Calculated properties

## PaCF (space group R-3m)
hybrid DFT (HSE06) results
calculated smallest direct gap: 1.41 eV

## Sc<sub>2</sub>Ra<sub>2</sub>O<sub>5</sub> (space group Pbcm), non-spin-polarized
DFT (r2SCAN) results
calculated smallest direct gap: 2.69 eV